{"compound": "tetragonal Ba2CuAl7", "space_group": "P-4m2", "method": "OFR2", "volume [Å³/atom]": 22}
{"compound": "cubic NbRu2Ga", "space_group": "Fm-3m", "system": "on the lattice of VRu2Ga", "method": "r2SCAN+SOC", "density of states within about 0.2 eV of the Fermi level [states/eV per atom]": 0.053}